Computed values

r2SCAN run on Li₄ICl₃ in Pm3̄m, No. 221 (remark: doubtful: the cell and its end members may not have kept one structure) finished: mixing enthalpy with respect to Fm3̄m LiCl and Fm3̄m LiI = 73.64 meV/atom
MACE-MPA-0 (machine-learned potential) run on NaNCO in R3m, -0.75% biaxial strain in the (0001) plane finished: strain energy per atom = 0.216 meV/atom, average in-plane stress (tensile positive) = -0.309 GPa